An O atom (bonded to 1 In and 2 Ga; 2.79 Å from the defect) at interstitial H (charge -1; as a hydroxyl; nearest metals Ga at 2.4 Å, In at 2.6 Å, Ga at 2.6 Å, Ga at 2.9 Å and In at 3.2 Å) in amorphous oxide of In and Ga in the atomic ratio 1:5 was studied in r²SCAN (remark: not checked against measurements; a learned potential made the glass; metals trap two of the electrons, and in HSE06 such forms are almost never as stable as charge +1; includes a lasting rearrangement of the glass; without the cell's charged background, about 0.2 eV higher per unit of positive charge; with the core hole its sign may differ), where its ΔEB(O 1s, initial state) with respect to the pristine-film O average equals 0.02 eV and its O 1s binding energy shift in the initial-state approximation, relative to the same atom without the defect equals 0.19 eV.